Calculated properties

Formula	Symmetry	Functional	Calculated least direct gap [eV]	Calculated band gap with spin-orbit coupling [eV]
ZnGaAlTiN4	Pc	HSE06	4.54	4.28
Zn3WO6	P-42_1m	HSE06	3.59	3.58